crystal & space group & system & method & remark & result \\
\hline
Sn4CGe3 & P3m1 & +1.8% shear strain between [0001] and [1-100] & r2SCAN meta-GGA & doubtful & DOS near E$_F$ (about ±0.2 eV) 0.238 states/eV per atom \\
Fe$_3$Ta$_2$Zr & P4/mmm & - & r2SCAN+SOC & - & calculated band gap 0.00 eV \\